r2SCAN-D4//ωB97X-D3(BJ) run on the gas-phase dissociation Pt(acac)2 → Pt(acac) + acac, acac: acetylacetonato (remark: not checked against measurements) finished: ΔE_diss(0 K) = 5.04 eV
DFT-HSE06 run on W_In-H complex near the amorphous Al2O3/bixbyite In2O3(001) interface, site in bixbyite In2O3, depth 6.6 Å, origin at interface 1 (remark: one site in one model; the passivant doesn't stay bonded at the defect; an unsure charge correction; this method missed its lab check) finished: +4/+3 transition level above the VBM of bixbyite In2O3 = 2.48 eV